Calculated properties

With hybrid DFT (HSE06), we obtain for monoclinic ordered Cd<sub>0.5</sub>Zn<sub>0.5</sub>Al<sub>1.5</sub>In<sub>0.5</sub>O<sub>4</sub> (space group Cm, no. 8) an average volume per atom of 10.9 Å3/atom.
With MS1, we obtain for AgF3 (space group P6322) an average volume per atom of 14.0 Å3/atom.